[RPBE] Cr2GeC MAX phase [P6_3/mmc]: ΔH_f = -0.1 eV atom⁻¹
[r2SCAN0] CsBa2SnS4Cl [P2_1/c]: cell parameter a = 10.009 Å, b lattice parameter = 8.879 Å, c lattice constant = 12.644 Å, unit-cell angle β = 90.87 deg